With r²SCAN, we obtain for Ca5Pb3 in P63/mcm a density of 5.14 g/cm³, an energy above competing phases of 26 meV/atom, a cohesive energy of 3.04 eV/atom and a states at Fermi level of 0.73 per eV per atom. Calculations on monoclinic Ag₂CO₃ with r²SCAN yield a density of 6.10 g/cm³, an energy above competing phases of -84 meV/atom and a cohesive energy of 4.50 eV/atom. In experiments on Ag2CO3 (P21/m), the density is 6077 kg/m³ (298 K). Calculations on MgIn₂Se₄ in C2/m, monoclinic with r2SCAN+rVV10 yield a density of 4.94 g/cm³, an energy above competing phases of -12 meV/atom and a cohesive energy of 3.47 eV/atom. Calculations on RuBi4I2 in I4/m with r2SCAN+rVV10 yield a density of 8.25 g/cm³, an energy above competing phases of -23 meV/atom and a cohesive energy of 3.05 eV/atom. Calculations on CsCrTe₂ in R3̄m, rhombohedral with r2SCAN+rVV10 yield a density of 5.68 g/cm³, an energy above competing phases of -11 meV/atom and a cohesive energy of 3.18 eV/atom. Calculations on Tl2Mn5Se6 in F222 with r²SCAN yield a density of 5.40 g/cm³, an energy above competing phases of 29 meV/atom and a cohesive energy of 3.54 eV/atom. Calculations on Fe₂ScO₆ in P3̄1m, trigonal with GGA-PBE yield a density of 4.55 g/cm³ and a cohesive energy of 5.45 eV/atom. With r2SCAN+rVV10, we obtain for LaI₂ in R3̄m, rhombohedral a density of 5.42 g/cm³, an energy above competing phases of 73 meV/atom, a cohesive energy of 3.96 eV/atom and a states at Fermi level of 0.69 per eV per atom. Calculations on (C₇H₁₃N)(CBr₄) in R3m, rhombohedral with r2SCAN+D4 yield a density of 2.25 g/cm³ and an energy above competing phases of 219 meV/atom. With r²SCAN, we obtain for NaW₂N₃ in R3m, rhombohedral a density of 11.29 g/cm³, an energy above competing phases of -92 meV/atom, a cohesive energy of 5.87 eV/atom and a states at Fermi level of 0.13 per eV per atom. Calculations on WOF₄ in I4, tetragonal with r²SCAN yield a density of 5.36 g/cm³, an energy above competing phases of -20 meV/atom and a cohesive energy of 5.19 eV/atom. Experiment gives WOF4 (monoclinic, C2/m) a density of 5.07 g/cm³. With r²SCAN, we obtain for LaCrIrO6 in P312 a density of 6.76 g/cm³, an energy above competing phases of 83 meV/atom and a cohesive energy of 5.63 eV/atom. With r2SCAN+U, we obtain for tetragonal SrWO₄ a density of 6.33 g/cm³ and an energy above competing phases of -115 meV/atom. When it is measured, the density is 6.354 g/cm³ (scheelite). With GGA-PBE, we obtain for Mn3RhSi in P21 a density of 7.59 g/cm³, an energy above competing phases of 83 meV/atom, a cohesive energy of 4.67 eV/atom and a states at Fermi level of 0.79 per eV per atom. Calculations on C38-type MnAlGe with GGA-PBEsol yield a density of 5.95 g/cm³ and a states at Fermi level of 0.60 per eV per atom. In experiments on it, the density is 5.65 g/cm³ (tetragonal). Calculations on antiperovskite MgCo₃C with r²SCAN yield a density of 6.62 g/cm³, an energy above competing phases of 53 meV/atom, a cohesive energy of 4.65 eV/atom and a states at Fermi level of 0.38 per eV per atom. Calculations on MnSeO3 in R-3 with r2SCAN+U yield a density of 4.17 g/cm³. With r²SCAN, we obtain for Ta2Be2C3 in P63/mmc a density of 10.52 g/cm³, a cohesive energy of 6.99 eV/atom and a states at Fermi level of 0.365 per eV per atom. Calculations on ZrI in P4/nmm, tetragonal with rev-vdW-DF2 yield a density of 5.90 g/cm³, an energy above competing phases of 293 meV/atom and a states at Fermi level of 0.42 per eV per atom. Calculations on Li₂Ag₂Bi₂NiO₈ in P2/m, monoclinic with r2SCAN+U yield a density of 6.10 g/cm³ and an energy above competing phases of 56 meV/atom. Calculations on LiOsB in Fdd2, orthorhombic with r²SCAN yield a density of 9.56 g/cm³, an energy above competing phases of -23 meV/atom, a cohesive energy of 5.49 eV/atom and a states at Fermi level of 0.19 per eV per atom. Calculations on Mg11Bi8 in P-3m1 with r2SCAN+rVV10 yield a density of 5.88 g/cm³, an energy above competing phases of 61 meV/atom, a cohesive energy of 2.36 eV/atom and a states at Fermi level of 0.37 per eV per atom. With vdW-DF-cx, we obtain for 1T-NbSe₂ a density of 6.60 g/cm³, an energy above competing phases of 30 meV/atom and a states at Fermi level of 0.56 per eV per atom. Experimentally, NbSe2 (P63/mmc) has a density of 6.3 g/cm³. With GGA-PBE, we obtain for K2TiS3 in C2/c (no spin) a density of 2.26 g/cm³ and a cohesive energy of 4.09 eV/atom. Calculations on CaCu5-type LaNi5 in P6/mmm with GGA-PBE yield a density of 8.32 g/cm³, an energy above competing phases of -45 meV/atom, a cohesive energy of 4.95 eV/atom and a states at Fermi level of 0.84 per eV per atom. Experimentally, it has a density of 8.27 g/cm³ (CaCu5 type, from unit cell). Calculations on Li₃FeS₄ in I4̄2m, tetragonal with GGA-PBE yield a density of 2.14 g/cm³, an energy above competing phases of 240 meV/atom, a cohesive energy of 3.47 eV/atom and a states at Fermi level of 0.41 per eV per atom. Calculations on IrMo2Te4I3 in P312 with r2SCAN+D4 yield a density of 7.05 g/cm³ and an energy above competing phases of 115 meV/atom. Calculations on CsTlCd₂Br₆ in P1, triclinic (treated as non-magnetic) with r²SCAN yield a density of 4.99 g/cm³ and a cohesive energy of 2.54 eV/atom. Calculations on V5C4P in P63/mmc (no spin) with GGA-PBE yield a density of 5.65 g/cm³, a cohesive energy of 6.71 eV/atom and a states at Fermi level of 0.66 per eV per atom. Calculations on cubic spinel Zn2GeO4 in Fd-3m with GGA-PBE yield a density of 5.89 g/cm³, an energy above competing phases of 85 meV/atom and a cohesive energy of 4.10 eV/atom. In experiments on Zn2GeO4 (R-3), the density is 4.823 g/cm³. Calculations on K₂PbO₃ in C2/m, monoclinic with r2SCAN+rVV10 yield a density of 5.75 g/cm³, an energy above competing phases of -85 meV/atom and a cohesive energy of 3.71 eV/atom. With r2SCAN+rVV10, we obtain for CsRbPa2S6 in Fm-3m a density of 5.00 g/cm³, an energy above competing phases of 1 meV/atom and a cohesive energy of 5.20 eV/atom.